{"formula": "Mn5As", "sg": "Cmmm, #65", "xc": "DFT-r2SCAN", "plasma frequency [eV]": 3.36, "rms Fermi velocity [×10⁵ m/s]": 3.36, "resistivity times mean free path [×10⁻¹⁶ Ω m²]": 15.5, "lowest plasma frequency [eV]": 2.26, "highest plasma frequency [eV]": 3.83, "resistivity times mean free path along best axis [×10⁻¹⁶ Ω m²]": 12.3}
{"formula": "Na5TlO4", "sg": "Pbca, #61", "xc": "DFT-r2SCAN", "electron density of states mass [m_e]": 0.40, "effective density of conduction states at 300 K [per cm³]": 6.4e+18, "distance to the next conduction band [eV]": 1.15, "hole mass [m_e]": 33, "hole density of states mass [m_e]": 18, "effective density of valence states at 300 K [per cm³]": 1.9e+21}
{"formula": "C14H10N2O4PtS4", "sg": "P-1, #2", "xc": "r²SCAN+rVV10 shifted to the HSE06 gap", "refractive index at 589 nm (at 49° from c)": 1.71, "refractive index at 589 nm (at 31° from b)": 2.16, "refractive index at 589 nm (at 57° from c)": 2.81}
{"formula": "Ni2RhSb6", "sg": "P-31m", "xc": "DFT-r2SCAN", "nearest neighbours (Ni–Sb) [Å]": 2.53, "nearest neighbours (Rh–Sb) [Å]": 2.65}